Computed values

V7Pt (Im-3m) was studied in DFT-HSE06 (remark: doubtful: it includes the strain energy of another functional's geometry), where its ΔHf equals -0.28 eV atom⁻¹.
Within DFT-PBEsol, MgCaK2P2 (P-4m2, no. 115) is found to have an isotropically averaged refractive index n(λ → ∞) of 2.433.
RhCoSi4 (I422, no. 97) was studied in WC (remark: doubtful: it includes the strain energy of another functional's geometry), where its formation energy referenced to the I4/mcm phases of CoSi2 and RhSi2 equals 39.79 meV atom⁻¹.
InAl2Sb3 (Pmn21) was studied in PET-OMAD-S (machine-learned potential), where its Debye temperature from elastic constants equals 239.7 K.